Simulation summary

RuRhAl2 in P4/mmm, (110) surface, 8.4 Å film
functional: GGA-PBEsol
mean nearest-neighbor separation: 2.544 angstrom
vertical distance between the film's topmost and bottommost nuclei: 6.285 angstrom
shortest interatomic distance: 2.517 angstrom